According to HSE06 (relaxed in HSE06), O vacancy in amorphous Ga–Zn–O with a cation ratio Ga:Zn of 5:1 (remark: a learned potential made the glass; probably too shallow; leaves out levels buried in the valence band) has a SD over sites of the filled KS defect level, q = 0 of 0.32 eV.

According to HSE06 + Boltzmann transport with a constant mean free path, NbTe4 (space group P4/mcc) (r2SCAN structure) (remark: the same calculation in r2SCAN missed its lab check; without dispersion, so weakly bound layers or chains may lie too far apart; so anisotropic that a polycrystal's value can lie far from the mean) has a low-field Hall coefficient R_0 for H ∥ a at T = 295 K of -8.13 ×10⁻¹⁰ m³/C, a low-field ordinary Hall coefficient R_H at 295 K for B ∥ c of -31.0 ×10⁻¹⁰ m³/C and an ordinary Hall coefficient R_0 in the weak-field limit at 295 K, averaged over directions (negative for electron-like carriers) of -15.7 ×10⁻¹⁰ m³/C.